Calculated properties

An O atom (bonded to 2 In and 1 Ga at 1.80 to 2.12 Å) in amorphous 3:1:1 indium-gallium-zinc oxide (defect-free quenched configuration #1) was studied in LAK on r2SCAN geometries (remark: such values missed their lab check; a learned potential made the glass), where its nuclear quadrupole coupling constant C_Q of ¹⁷O equals 4.78 MHz.
the gas-phase dissociation GeMe(OH)3 → GeMe(OH)2 + OH was studied in CCSD(T)//ωB97X-D3(BJ) (remark: not checked against measurements), where its energy required to break the bond at T = 0 K equals 4.68 eV.
The [010]-oriented step edge on the (100) face of cubic Cu [#225] (non-reconstructed (401) vicinal slab, 1 ML step height, 7.1 Å terrace width) was studied in RPBE on rescaled PBEsol geometries (remark: the same calculation in r2SCAN+rVV10 missed its lab check), where its ledge formation energy per edge repeat unit equals 234 meV and its formation energy per unit length of step edge equals 63.7 meV/Å.
the gas-phase ion-pair formation e⁻ + GaMeF2 → GaF2⁻ + CH3⁺ + e⁻ was studied in B2GP-PLYP-D3(BJ)//ωB97X-D3(BJ) (remark: not checked against measurements), where its thermochemical reaction threshold ΔE(0 K) equals 10.22 eV.
Within scalar-relativistic Hartree-Fock, the Fe–Cd pair (neutral atoms, isolated) (head-on impact, CM-frame energies, lowest electronic state obtained) (remark: not checked against measurements) is found to have an apsis of the collision at 1 eV of 2.531 Å, an apsis of the collision at 3 eV of 2.113 Å, an apsis of the collision at 10 eV of 1.723 Å, an apsis of the collision at 30 eV of 1.412 Å, an apsis of the collision at 100 eV of 1.098 Å and an apsis of the collision at 300 eV of 0.836 Å.
A surface Ni atom (bonded to 6 Al and 4 Ni, and to W of the adsorbate; 0.2 Å below the adsorbate-free surface's top heavy atom) beside intact adsorbed WCl5 on bare NiAl (110) substrate (coverage 1.08 × 10¹⁴ cm⁻²) was studied in r2SCAN ΔSCF on r2SCAN+rVV10 geometries (remark: its lab check passed, but had no case like this), where its initial-state part of BE(Ni 2p3/2) − BE(substrate Ni 2p3/2) equals 0.43 eV.
Within r2SCAN+rVV10, the reaction Zr* + PMe3(g) → Zr(PMe3)* at a top Zr atom (originally bonded to 6 F) on ZrF4 (β polymorph), (-111) surface (1.80 nm² slab cell) (remark: not checked against measurements; a state may be metastable) is found to have a reaction energy of ligand uptake of -1.25 eV.
SiH2(NHtBu)2 adsorbed on TiN(111), with a full layer of O in the places of the next N (undissociated, 0.68 molecules/nm²) was studied in vdW-DF2 (remark: not checked against measurements; an idealized termination; at best metastable, as a reacted form is lower in r2SCAN+rVV10; a bond of the surface opens), where its adsorption energy E_ads (negative = exothermic) equals -1.89 eV.
Within r2SCAN+rVV10, the band of the rock of CH3 bonded to O (2 modes per cell) at the reacting site after the step O-H* + Hf(MeCp)2Me(OMe) → O-Hf(MeCp)2(OMe)* + CH4 on OH-terminated α-cristobalite SiO2(101) with 4.9 single Si-OH groups per nm² (1.6 nm² per periodic cell) (remark: such values missed their lab check in r2SCAN+rVV10; the product may have lower forms) is found to have a lower end of the band's harmonic frequency range of 1170 cm⁻¹ and a harmonic vibrational frequency of the band's highest mode of 1190 cm⁻¹.
NiSi [Pnma] (MnP-type structure, axes b < a < c, in tension along [001], other stresses relaxed) was studied in r2SCAN meta-GGA, where its volume strain ε_V in tension at ε = 1% equals 0.4 %, its volume strain ε_V in tension at ε = 2.5% equals 0.9 %, its volume strain ε_V in tension at ε = 5% equals 1.8 %, its volume strain ε_V in tension at ε = 7.5% equals 2.0 %, its volume strain ε_V in tension at ε = 10% equals 2.6 % and its volume strain ε_V in tension at ε = 12.5% equals 3.3 %.
An In atom (neighbours O at 2.02, 2.04, 2.10, 2.17 and 2.39 Å; nearest metal Zn at 2.95 Å; 4.6 Å from the defect) at interstitial H (charge 0; as H on metal; nearest metals In at 1.8 Å, Ga at 3.0 Å, Ga at 3.6 Å, Zn at 3.6 Å and Zn at 4.3 Å) in InGaZnO4 in a low-density amorphous state at 4.75 g/cm³ was studied in r2SCAN meta-GGA (remark: a learned potential made the glass; the structure isn't a minimum in HSE06; this form is never the stable one in HSE06), where its s-projected atomic spin population (PAW sphere) equals -0.003 electrons, its p spin population ρ_p inside the atom's PAW sphere equals 0.001 electrons and its d contribution to the atomic spin moment inside the PAW sphere equals 0.003 electrons.
Within DFT (PBEsol), anatase (TiO2)_8 containing 1 substitutional Hf at Ti positions (biaxially strained (001) film, ε = +2%, space group P2) (remark: not checked against measurements) is found to have a calculated band-gap energy of 2.1 eV.